DFT results

Ba2Zn3HgAl2Ge2 (C2)
functional: PET-OMat-S (machine-learned potential)
transverse acoustic velocity vT in polycrystalline form: 2.145 km/s
Debye temperature (elastic): 247.8 K

cubic potassium antimony hexafluoride (No. 225)
functional: MACE-MPA-0 (machine-learned potential)
volume per atom: 25 Å³/atom

tetragonal Pt₃In (No. 139), (100) surface, thickness t = 4.1 Å
functional: PET-OMat-S (machine-learned potential)
surface energy σ: 1.3 J/m2

orthorhombic Cr₂Co₂NiPt₃ (No. 69)
functional: HSE06 hybrid DFT
remark: doubtful: the cell isn't fully relaxed
K0: 163 GPa

tetragonal Ru₂CoCu₂Al₅ (No. 99), point defect Ni_Co, 1 in every 4 substituted
functional: DFT-LDA
remark: doubtful
electronic density of states near the Fermi level (within about 0.4 eV): 0.427 states/eV per atom
net spin magnetisation per cell: 0.079 μB

Mg2HgZnS4 (I-42m)
functional: DFT (PBEsol)
Debye temperature (elastic): 265.2 K

orthorhombic SrHN (No. 63), (100) surface, thickness t = 12.9 Å
functional: r2SCAN meta-GGA
valence band maximum below the vacuum level: 2.3 eV

orthorhombic Fe₂Co₃Ir₇ (No. 65)
functional: r2SCAN meta-GGA
magnetic moment: 1.0 μB per atom

orthorhombic YZr₅In₆ (No. 71), (001) surface, thickness t = 13.4 Å
functional: r2SCAN+D3(BJ)-ATM
remark: doubtful: it includes the strain energy of another functional's geometry
surface energy σ: 1.6 J/m2

PdP2S6 (C2), sheet, 2 layers
functional: rVV10
electron affinity: 5.7 eV

ErTiGe, thin (001)-oriented layer, thickness ~8 Å, Y replacing the outermost Er atoms
functional: HSE06 hybrid DFT
electronic density of states near the Fermi level (within about 0.2 eV): 0.482 states/eV per atom

orthorhombic ordered Si₀.₇₅Ge₀.₂₅C (No. 38)
functional: DFT (PBEsol)
computed electronic band gap: 1.8 eV

tetragonal Mo₂RuAl₅ (No. 123), point defect V_Ru×, relative to the pure elements, supercell of 32 atoms
functional: PET-MAD-S 1.6 (machine-learned potential)
formation energy E_f: 0.6 eV

trigonal Sc₃GeS₂ (No. 164), point defect Ta_Sc (next to 6 S), with 16.7% tantalum
functional: r2SCAN meta-GGA
electronic density of states near the Fermi level (within about 0.4 eV): 0.426 states/eV per atom

monoclinic Cu₄Zn₂SnPbS₈ (No. 6)
functional: r2SCAN meta-GGA
density ρ: 4.961 g cm⁻³
average nearest-neighbour interatomic distance: 2.320 Å
a: 6.338 Å
unit cell dimension b: 7.674 Å
unit-cell edge length c: 6.658 Å
cell angle beta (conventional cell): 90.18 degrees

tetragonal Hf₂CuGa₂ (No. 127), (100) surface, thickness t = 9.5 Å
functional: r2SCAN meta-GGA
E_vac − EF: 4.0 eV

orthorhombic manganese ditelluride (No. 63), point defect Nb_Mn, 1 in every 8 substituted
functional: HSE06 hybrid DFT
remark: doubtful: it includes the strain energy of another functional's geometry
energy of substitution: -0.1 eV

Cu2ZnSnS4 (I-42m), Pd substituting for Zn, 1 in 4
functional: r2SCAN meta-GGA
remark: doubtful: the moment doesn't fit the electron count, so bands are partly filled on this k-mesh
computed HOMO-LUMO gap: 0.000 eV

tetragonal PtAl₅ (No. 140), point defect Co_Pt, 1 in every 4 substituted
functional: DFT-LDA
remark: doubtful
electronic density of states near the Fermi level (within about 0.4 eV): 0.283 states/eV per atom

AuCu6Sn5 (P-6m2)
functional: r2SCAN meta-GGA
a: 4.085 Å
unit-cell edge length c: 15.12 Å

Mg3Lu4Co2 (P2/m)
functional: optB88-vdW
remark: doubtful: it includes the strain energy of another functional's geometry
ΔEf: -0.2 eV/atom

hexagonal HfRhAs (No. 189)
functional: r2SCAN meta-GGA
volume per atom: 16 Å³/atom

cubic Sc₂Rh₆B (No. 225), (111) surface, thickness t = 18.3 Å
functional: HSEsol
remark: doubtful: it includes the strain energy of another functional's geometry
surface energy σ: 2.5 J/m2

triclinic InSnSe₃ (No. 2), (001) surface, thickness t = 7.2 Å
functional: DFT (PBEsol)
valence band maximum below the vacuum level: 5.1 eV